First-principles data

When the (010) surface of Dy3Fe2Si3 (Cmcm) (ending in 2 Dy over 2 Si) is calculated with r²SCAN (remark: 4f moments left out), the atom-projected moment m of the Fe atoms closest to the surface is 2.25 Bohr magnetons.
We ran r²SCAN on the (100) tetragonal Fe2Pd3Au surface (No. 123) (terminated by a half layer of Fe2Au, with 3 Pd beneath) and found that its atom-projected moment m of the Fe atoms closest to the surface is 3.28 Bohr magnetons and its atom-projected moment m of the Pd atoms closest to the surface is 0.31 Bohr magnetons.
When the (0001) hexagonal Nb3VSe6 surface (No. 182) (terminated by a half layer of V, with 3 Se beneath) is calculated with r²SCAN, the atom-projected moment m of the V atoms closest to the surface is 2.39 Bohr magnetons.
When the (01-1) triclinic Pd2CrO6 surface (No. 2) (terminated by 3 O, with Pd2Cr beneath) is calculated with r2SCAN+rVV10, the atom-projected moment m of the Cr atoms closest to the surface is 1.77 Bohr magnetons.